Task: estimate the optB88-vdW//rev-vdW-DF2 result for CH3C(CH2)CH3 transfer from adsorbed Ti(CH3C(CH2)CH3)F3 to the Al-terminated Al3Ti(110) surface to leave adsorbed TiF3 (remark: the same calculation in rev-vdW-DF2 missed its lab check; no saddle was found on the path).
Answer: maximum energy along the proposed reaction path, relative to the adsorbed reactant 0.63 eV